DFT results

We ran HSE06 hybrid DFT on interstitial O near the interface of SiO2 on Si(001) (0.4 Å into the Si from interface 1, bonded to 2 Si at charge +2, bonded to 2 Si at charge -2) (remark: one site in one model; one charge is only metastable; includes a wider rearrangement of the stack; its rebonding leaves an atom further out short of a bond; the defect moves or rebonds away from this site; this method missed its lab check) and found that its transition level above valence band of Si (0/-1) is 3.30 eV, its transition level below conduction band of Si (0/-1) is -2.17 eV, its transition level above valence band of amorphous SiO2 (0/-1) is 6.90 eV, its transition level below conduction band of amorphous SiO2 (0/-1) is 0.57 eV, its transition level above valence band of Si (0/-2) is 2.29 eV and its transition level below conduction band of Si (0/-2) is -1.17 eV.